crystal; theory; remark; 0 K thermochemical threshold energy [eV]
gas-phase ion-pair formation e⁻ + HfCp(NMe2) → HfCp⁺ + NMe2⁻ + e⁻; PBE0-D3(BJ)//ωB97X-D3(BJ); "not checked against measurements; a ground state's spin is unsure"; 9.28